compound  system  method  remark  result
SiH4 adsorbed on Si-terminated NiSi2(111)  -  optB88-vdW//rev-vdW-DF2  the same calculation in rev-vdW-DF2 missed its lab check  surface binding energy of the adsorbate, Eb (negative if bound) -0.26 eV
SiH₄ on clean α-Al₂O₃(0001)  associative (non-dissociative) adsorption at 0.73 nm⁻²  RPA+rSE@PBEsol//r2SCAN+rVV10  not checked against measurements; at best metastable, as a reacted form is lower in r2SCAN+rVV10  adsorption energy, negative when adsorption is favourable -0.52 eV